Q: What does ωB97X-D3(BJ) give for gaseous AlI⁺ (doublet, cation of: aluminium monoiodide)?
A: The Hirshfeld charge q(Al) is 0.81 e, the Hirshfeld charge q(I) is 0.19 e, the Hirshfeld spin on Al is 0.74 and the Hirshfeld spin on I is 0.26.